Simulation summary

Crystal; Symmetry; Case; Theory; Remark; Result
tetragonal ordered Mg0.5Cd0.5; P4/mmm, tetragonal; -; AM05; doubtful; average Fermi velocity 12.37 10⁵ m/s
tetragonal Zr2AuCu; P4/mmm, tetragonal; -; DFT-LDA; -; V/N 17.6 Å^3/atom
monoclinic CaBiSe3; C2/m, monoclinic; -; DFT (PBEsol); doubtful: two programs disagree under PBEsol; directionally averaged hole effective mass (harmonic mean) 0.505 mₑ
cubic TaPtAl; F-43m, cubic; [110] axis strained uniaxially by -3.6%; mBEEF; -; V/N 17.6 Å^3/atom
monoclinic Ag5In; C2/m, monoclinic; -; DFT (PBEsol); -; mean density of states in a window of roughly ±0.2 eV centred on EF 0.298 states/eV per atom
rhombohedral Mg2Zn3S3Se2; R3m, rhombohedral; -; r2SCAN meta-GGA; -; ΔHf -1.17 eV per atom
CaMg5As4; P-3m1; -; PET-OMAD-S (machine-learned potential); -; V/N 21.9 Å^3/atom
cubic LiTiPdGa; F-43m, cubic; -; DFT (PBEsol); -; "lowest zone-centre optic mode frequency (negative when imaginary) 186.3 cm^-1; direction-averaged optical dielectric constant 23.17; κl,avg (300 K) 16.26 W/m·K; Tr(κL)/3 at 300 K with zero isotopic mass variance 17.21 W/m·K; polarization-averaged long-wavelength refractive index 4.814; extraordinary minus ordinary refractive index 0.000"